r2SCAN + T-matrix and Boltzmann transport predicts that the point defect N(O) in B1 MgO (neutral, 1 unpaired electron, 1e20 defects/cm³) (remark: this method missed its lab check; leaves out scattering by the defect's spin or reorientation; the change in the bonds probably reaches beyond the atoms calculated) has a reduction of the lattice thermal conductivity at 300 K of 18 % and an added thermal resistivity at 300 K of 4.0 m K/kW. optB88-vdW//rev-vdW-DF2 gives Mo(CO)6* + O* → Mo(CO)5* + CO2* on Mo(110) (remark: this method puts whole depositions too far uphill) a reaction energy (each species adsorbed separately) of 0.46 eV. r2SCAN + a Boltzmann size-effect model predicts that Li2AuGa (F-43m, cubic) ((001) top surface, current in that plane and perpendicular to [110], single crystal with fully diffuse surfaces) (remark: not checked against measurements; its bulk resistivity comes from a calculation that missed its lab check) has a square-wire resistivity at 295 K (5 nm wide) of 26.3 μΩ cm, a square-wire resistivity at 295 K (10 nm wide) of 17.1 μΩ cm and a square-wire resistivity at 295 K (20 nm wide) of 12.6 μΩ cm. RPBE ΔSCF on r2SCAN+rVV10 geometries predicts that a surface Ru atom (bonded to 6 Al and 4 Ru, and to S of the adsorbate; 0.2 Å above the adsorbate-free surface's top heavy atom) beside intact adsorbed thiophene on bare RuAl(110) (coverage 1.00 per nm²) (remark: its lab check passed, but had no case like this; at best metastable, as a reacted form is lower) has a core-level Ru 3d5/2 binding-energy shift (relative to the substrate's own line) of 0.21 eV. r2SCAN gives interstitial Li next to interstitial O in diamond cubic Si (Fd-3m) (charge +1, Cs symmetry, local vibrational mode: the 4th highest of 4, mostly of atoms other than the defect's O and Li) an isotope shift of the harmonic wavenumber (⁶Li in place of ⁷Li at the defect's Li) of 2.3 cm-1. LAK on r2SCAN geometries gives an O atom (bonded to 2 In and 1 Ga; 3.42 Å from the defect) at an O vacancy holding one H (charge +1; as H on metal; the missing O was bonded to 1 In, 1 Ga and 1 Zn; nearest metals Zn at 1.8 Å, Ga at 2.2 Å, In at 2.2 Å, Ga at 3.2 Å and Zn at 3.7 Å) in reduced-density amorphous InGaZnO4 (ρ = 4.75 g cm⁻³) (remark: such values missed their lab check; a learned potential made the glass) a quadrupole coupling C_Q of ¹⁷O of 4.90 MHz. LC-ωPBE gives an N dangling bond bonded to three Ga, close to the interface of SiO2 on polar GaN faces (0.8 Å into the GaN from interface 2, the N face, (000-1), of GaN against SiO2, total charge 0, reaction: N• + H2 → N-H + H) (remark: one path at one site in one model; not checked against measurements) a reverse barrier of 0.95 eV. CCSD(T)//ωB97X-D3(BJ) predicts that the Ga⁺ + SiH3O⁻ ion-pair channel in electron collisions with gas-phase Ga(OSiH3) (remark: not checked against measurements) has a thermochemical threshold energy at 0 K of 7.83 eV. ωB97M-V/SMD//B3LYP-D4 predicts that the second intermediate in the aqueous cleavage of the Si-Sn bond of SiF3-SnH3 (a cluster model of SiGeSn) by F⁻ (3 further explicit waters, etchant at 1 mol/L, associative path; at this point: adduct) has a Si-Sn Wiberg bond order (bond to the leaving group) of 0.75, an intrinsic atomic orbital charge on the central Si of 1.70 e, an intrinsic atomic orbital charge on the leaving Sn of 0.22 e and a Si-O Wiberg bond order (new bond) of 0.37. r2SCAN with HSE06 band edges predicts that the point defect P(i) in C (Fd-3m, cubic) (remark: a lower state may be missing; a further charge may be stable) has a highest stable charge of 1 e and a lowest stable charge of -1 e. r2SCAN+rVV10 predicts that the band of the bend of OH bonded to two Hf (the higher in wavenumber of 2 such; 3 modes per cell) on hydroxylated (-111) surface of monoclinic HfO2 with 2.3 terminal OH/nm² and 2.3 bridging OH/nm² (1.3 nm² cell) (remark: not checked against measurements) has an infrared intensity (per cell, field normal to the surface) of 1.8 km/mol. rev-vdW-DF2 gives the band of the bend of OH bonded to Si (mixed with the motion of the slab's own bonds; Si-O stretch of OH bonded to Si; the higher in wavenumber of 2 such; 3 modes per cell) at the reacting site before the step O-H* + HfBr4 → O-HfBr3* + HBr on α-cristobalite SiO2(101) with 4.9 single silanols per nm² (1.6 nm² cell) (remark: not checked against measurements) an infrared intensity (per cell, field normal to the surface) of 26 km/mol. Experimentally, Rh (Fm-3m) has a work function of 4.98 eV (thermionic). r2SCAN+rVV10 on rescaled PBEsol geometries predicts that a (775) slab of Rh (Fm-3m, cubic) (unreconstructed, vicinal to (111)) (remark: not checked against measurements; run without spin, though a magnetic state lies lower) has a work function of 5.04 eV. rev-vdW-DF2//r2SCAN+rVV10 predicts that the reaction SiHCl(g) → SiHCl* (addition to dangling bonds; one Si atom bonds to the bare site) at a bare C atom on otherwise H-covered 4H-SiC(000-1) (a neighbouring C bears H, 0.98 nm² cell) (remark: not checked against measurements) has a reaction energy (from the separated reactants to the product) of -2.87 eV. transition-state theory on optB88-vdW//r2SCAN+rVV10 gives the reaction Mo(PhEt)* + H2 → Mo(H2)* + PhEt (with further changes of bonds, with the co-reactant's H-H bond parted) on amorphous Si3N4 with 4.3 NH2 and 4.3 NH per nm², carrying the product of Mo(PhEt)2 → Mo(PhEt)* + PhEt (1.16 nm² cell, gas at 10 Pa) (remark: not checked against measurements; its edge-sharing tetrahedra may be unusually reactive; one patch of a glass that a learned potential made; other bonds change too; the precursor's own reaction is doubtful; the slab has a lower form) a Arrhenius activation energy of desorption of the gaseous product (250 °C) of 0.55 eV and a log10 of the rate constant of desorption of the gaseous product in s⁻¹ (250 °C) of 12.1. non-spin-polarized r2SCAN+rVV10//rev-vdW-DF2 gives CHNH2* dissociation into NH2* and CH* on Ru(0001) (remark: the same calculation in rev-vdW-DF2 missed its lab check; these minima needn't be the lowest) a forward barrier from the local minimum just before the transition state of 0.880 eV and a reverse barrier from the local minimum just after the transition state of 1.787 eV. B2GP-PLYP-D3(BJ)//ωB97X-D3(BJ) gives the gas-phase ion-pair formation e⁻ + TaCl(OEt) → TaCl⁻ + OEt⁺ (rearranged) + e⁻ (remark: not checked against measurements; a ground state's spin is unsure) a thermochemical threshold energy at 0 K of 10.73 eV. HSE06 + transition-state theory with r2SCAN prefactors predicts that O-vacancy defect in a-In-Ga-Zn-O of metal composition In:Ga:Zn = 2:1:2 (atomic) (161-atom sample no. 7) (remark: a learned potential made the glass; not checked against measurements; the highest saddle's energy is only estimated) has an activation energy of the defect's diffusivity (charge +2, 100 to 400 °C) of 1.35 eV and a log10 of the diffusivity's Arrhenius prefactor in cm²/s (charge +2, 100 to 400 °C) of -0.8. ωB97M-V//ωB97X-D3(BJ) gives gaseous YCl3(NCMe) (name: (acetonitrile)trichloroyttrium) a C 2p share of the extra electron's orbital in the relaxed anion of 36 %, a N 2p share of the extra electron's orbital in the relaxed anion of 33 %, a C 2s share of the extra electron's orbital in the relaxed anion of 11 %, a Y 4d share of the extra electron's orbital in the relaxed anion of 6 %, a H 1s share of the extra electron's orbital in the relaxed anion of 4 % and a share of the extra electron's orbital in the relaxed anion that lies outside the free atoms' occupied shells of 8 %. r2SCAN predicts that the point defect Se(O) in m-ZrO2 (in its lowest form at each charge) (remark: one charge would lose its carrier to a band; not checked against measurements) has a transition level above valence band (0/-1) of 4.20 eV, a pressure coefficient of the transition level's height above the valence band (0/-1) of 20 meV/GPa and a pressure coefficient of the transition level's depth below the conduction band (0/-1) of -19 meV/GPa. HSE06 gives an O vacancy near the interface of amorphous Al2O3 on amorphous InGa3Zn2O8 (1.7 Å into the amorphous InGa3Zn2O8 from interface 2, total charge 0, reaction: the O vacancy + H2 → 2 H on its cations) (remark: one path at one site in one model; an end point may not be fully relaxed; not checked against measurements) a forward barrier of 1.19 eV, a reverse barrier of 1.30 eV and a reaction energy (final less initial state) of -0.11 eV. HSE06 on r2SCAN geometries gives the ISF lying in the (111) plane of GaSb (F-43m, cubic) (under 3% compressive strain along the plane's normal, counting the work against that constant stress) a step in an electron's potential energy across the fault (going towards the cation face) of -0.018 eV. PBE0-D3(BJ) gives the gas-phase reaction [In(OiPr)]2 → 2 In(OiPr) (remark: not checked against measurements) a dissociation enthalpy at 298 K of 148.8 kJ/mol and a reaction entropy at 298 K and 1 bar of 202 J/(mol K). optB88-vdW//rev-vdW-DF2 gives the reaction Pt(MeCp)(CH3)3(g) + SiH4(g) → PtSi(s) + cyclo[C(CH2)CHCHCHCH](g) + 3/2 C2H4(g) + 4 H2(g) (remark: this method missed its lab check, putting depositions too far uphill) an electronic reaction energy of 0.14 eV, a reaction free energy with each gas at 1 bar (200 °C) of -3.01 eV, a reaction free energy with each gas at 1 bar (300 °C) of -3.56 eV and a reaction free energy with each gas at 1 bar (400 °C) of -4.11 eV. PBEsol + defect scattering theory predicts that the point defect Al(Cu) in CuAl (C2/m, monoclinic) (the 2a Cu site, cell with β = 125°) (remark: not checked against measurements) has a residual resistivity in the dilute limit (averaged over directions) of 2.91 μΩ cm per at.%. PBEsol (partly with r2SCAN force constants) + T-matrix gives the point defect B(Sb) in zinc-blende AlSb (charge -2) (remark: not checked against measurements; the defect's scattering is probably a little low; a weak resonance can come from the cell's size) a resonant phonon-scattering frequency of 2.9 THz. ωB97M(2)//PBE0-D3(BJ) predicts that the gas-phase reaction WCl5 + SiH4 → WHCl4 + SiH3Cl (remark: not checked against measurements; spin-orbit coupling is treated only roughly) has a reaction enthalpy at 298 K of 8.3 kJ/mol. r2SCAN+rVV10 predicts that a shorted capacitor of wurtzite GaN (0001) between N-ended NbN(111) electrodes (8 cation planes thick, rock-salt NbN strained to fit the film, abrupt single-domain model) (remark: the same calculation in HSE06 missed its lab check; in GaN, electron barriers came out too high and hole barriers too low) has an electron barrier (interface that the polarization points away from) of 1.52 eV, an electron barrier (interface that the polarization points toward) of 1.09 eV, a hole barrier (interface that the polarization points away from) of 0.81 eV and a hole barrier (interface that the polarization points toward) of 1.24 eV. scalar-relativistic r2SCAN predicts that a two-atom system of uncharged La and Bi in free space (lowest electronic state found, the interaction energy over the bare nuclei's repulsion) (remark: not checked against measurements) has a screening function (0.9 Å apart) of 0.00812, a screening function (1 Å apart) of 0.00580 and a screening function (1.1 Å apart) of 0.00419. HSE06 on r2SCAN geometries predicts that an O atom (bonded to 2 In and 2 Ga; 2.43 Å from the defect) at an O vacancy holding two H (charge 0; as two H on metals; the missing O was bonded to 3 In and 1 Zn; nearest metals Zn at 2.1 Å, In at 2.2 Å, In at 2.3 Å, In at 2.5 Å and Zn at 3.1 Å) in a-InGaZnO (In:Ga:Zn = 4:2:3) (remark: such values missed their lab check; a learned potential made the glass) has a quadrupole coupling C_Q of ¹⁷O of 2.79 MHz. PBEsol gives interstitial Cu (Cu(i)) diffusion in monoclinic Ga2O3 (path: the lowest for long-range travel along one line, charge +2) (remark: a rival form or path lies close; the supercell may bias an open shell's anisotropy; not checked against measurements) a slope of the migration barrier with tensile biaxial strain in the (001) plane of -71 meV/% and a slope of the migration barrier with tensile strain under uniaxial stress along [100] of -24 meV/%. DD-RSH-CAM predicts that interstitial Au in α-GeTe (R3m) has a distance from the Au atom to its nearest neighbour, Ge (charge +1) of 2.54 Å.